Simulation summary

At the r²SCAN level, NiPdPtGa (#216) shows a Ni-site μ<sub>spin</sub> magnitude (incl. SOC) of 0.53 Bohr magnetons.